DFT results

With LAK on r²SCAN geometries, we obtain for an O atom (bonded to 3 In and 1 Ga at 1.98 to 2.32 Å) in non-crystalline In-Ga oxide of metal composition In:Ga = 2:1 (defect-free, quenched sample 8) (remark: such values missed their lab check; a learned potential made the glass) an electric quadrupole coupling constant C_Q of the O-17 nucleus of 2.87 MHz.